Computed values

At the PBEsol+DMFT level, HfMnO4 (space group P2_1/c, no. 14) shows a maximum long-time d-shell magnetic moment in the paramagnetic phase of 2.970 μ_B and a max. instantaneous d moment of 3.170 μ_B.

According to PBEsol+DMFT, MoZrSeTe3 (space group P3m1) has a maximum long-time d-shell magnetic moment in the paramagnetic phase of 0.095 μ_B, a max. instantaneous d moment of 1.834 μ_B and an effective mass enhancement of 1.025.